Computed values

Compound; Symmetry; Method; E_form [eV per atom]
NiPdSi₂; Pmc2₁, No. 26; DFT-LDA; -0.6